First-principles data

Formula & Symmetry & Case & Theory & Remark & Result & experiment \\
\hline
La$_{2}$Rh$_{2}$In(100) slab & P4/mbm & 11.4-Å-thick slab & GGA-PBEsol & - & surface energy 1.18 J/m^2 & - \\
indium(III) telluride(10$\bar{1}$1) slab & R$\bar{3}$c & 12.2-Å-thick slab & vdW-DF & - & computed minimum direct band gap 0.498 eV & bulk In2Te3 (F-43m): smallest direct gap = 1.14 eV (298 K) \\
Ru$_{3}$Ir(100) slab & Pmmn & 4.3-Å-thick slab & MS-B86bl & - & density of states within about 0.2 eV of the Fermi energy 1.482 states/eV per atom & - \\
NiCu$_{4}$Al$_{2}$ & Cm & - & GGA-PBEsol & - & volume 11.9 Å³/atom & - \\
Na$_{5}$HCl$_{4}$ & C2/m & - & SevenNet-0+D3(BJ) (machine-learned potential) & - & volume 20.5 Å³/atom & - \\
NiAg$_{7}$ & Fm$\bar{3}$m & Mg atom occupying an Ag lattice site (Mg$_{Ag}$) (next to 12 Ag), 1 in every 28 substituted & r²SCAN & - & energy of substitution -0.55 eV & - \\
Ga$_{4}$P$_{3}$Sb & I$\bar{4}$2m & neutral vacancy on the Sb sublattice (V$_{Sb}$), 32-atom supercell, elemental reference states & MS0 & doubtful: it includes the strain energy of another functional's geometry & defect formation energy 3.23 eV & - \\
La$_{2}$AlInO$_{2}$ & P4mm & - & r²SCAN & - & density of states within about 0.4 eV of the Fermi energy 0.422 states/eV per atom; energy relative to the composition-weighted average of LaInO and LaAlO in their P4/nmm forms 4.451 meV per atom & - \\
TaCu2Zn3 & P4/mmm & neutral Cu-on-Ta antisite, 24-atom cell, from the pure elements & GGA-PBEsol & - & defect formation energy 0.75 eV & - \\
Co$_{3}$Cu(11$\bar{2}$0) slab & R$\bar{3}$m & 3.7-Å-thick slab & r2SCAN+rVV10 & - & work function Φ 4.38 eV & - \\
Pt$_{3}$NiCuAl$_{7}$ & Amm2 & neutral antisite Ni on the Pt sublattice (Ni$_{Pt}$) (next to 7 Al and 1 Ni), 24-atom supercell & r²SCAN & - & density of states within about 0.4 eV of the Fermi energy 0.368 states/eV per atom & - \\
TiMoPd & P4/nmm & - & r²SCAN & - & unit cell dimension a 3.166 Å; c 9.255 Å; volumetric mass density 8.957 g/cm^3; nearest-neighbor distance averaged over all atoms 2.632 Å; average distance from Ti to its 14 nearest neighbors 2.895 Å & - \\